Ti3AlCrN5 (space group No. 8)
functional: TPSS
remark: doubtful: it includes the strain energy of another functional's geometry
mixing enthalpy with respect to C2/m Ti3Cr2N5 and C2/m Ti3Al2N5: -2.644 meV/atom